DFT results

| Compound | Symmetry | Method | Remark | ΔH_f [eV/atom] | expt. |
|---|---|---|---|---|---|
| vacancy-ordered double perovskite cesium hexabromotellurate | - | PET-OMAD-S (machine-learned potential) | - | -1.23 | - |
| B3 Nb2 V1 | #139 | PET-OMat-S (machine-learned potential) | - | -0.48 | - |
| β-Ga2O3 | C2/m | r²SCAN | doubtful: it includes the strain energy of another functional's geometry | -2.11 | formation enthalpy = -1080 kJ/mol (298 K) |
| titanium(III) oxychloride (TiOCl) | #59 | r2SCAN+rVV10 | doubtful: it includes the strain energy of another functional's geometry | -2.65 | formation enthalpy = -761.5 kJ/mol (FeOCl type, 298 K) |